Computed values

At the DFT-r2SCAN level, rock-salt HfC ((001)-plane biaxial strain: -1%) shows a volume of 12.3 Å³ per atom.